formula; space group; case; functional; remark; result; experiment
Sb6SSe4Te4; -; Si on the Sb site (Si_Sb) (site 3 of 4) in a sheet, 16.7% Si doping; HSE06; doubtful: a missing or small moment may come from starting with too little spin, or none; "calculated largest energy gap near the Fermi level 0.479 eV; calculated energy separation between the highest filled and lowest empty states 0.000 eV; total magnetic moment per cell 0.000 μ_B; maximum local spin moment 0.000 μ_B"; -
(001) rocksalt cadmium oxide surface; -; film thickness 4.8 Å; PBE; doubtful; work function φ 5.0 eV; -
orthorhombic TiSi2O6; C222; neutral Si-on-Ti antisite (Si_Ti), 36-atom supercell, elemental reference states; PBEsol; -; defect formation energy 0.8 eV; -
Hf3Zr2N5; C2/m; -; PBEsol; -; "a 10.60 angstrom; lattice parameter b 3.195 angstrom; unit cell dimension c 7.836 angstrom"; -
orthorhombic SnO (tin monoxide); Pmn21; ultrathin sheet, 4L; LDA; -; electron affinity χ 3.7 eV; SnO (P4/nmm): electron affinity = 3.8 eV (printed film about 4 nm thick, UPS)
MgCd2ZnS4; P3m1; Fe substituting for Zn, 1 in 4; PBEsol; doubtful; total magnetic moment per cell 3.997 μ_B; -
anatase hafnium oxide; -; -; MACE-MPA-0+D3(BJ) (machine-learned potential); -; heat of formation -3.8 eV/atom; HfO2 (phase not stated): formation enthalpy = -271.5 kcal/mol, or -3.924 eV/atom (298 K)
triclinic ordered Ge0.75Si0.25; P-1; neutral Si-on-Ge antisite (Si_Ge) (next to 2 Ge and 2 Si), in the silicon-rich limit, using a cell of 32 atoms; r2SCAN; -; defect formation energy 0.0 eV; -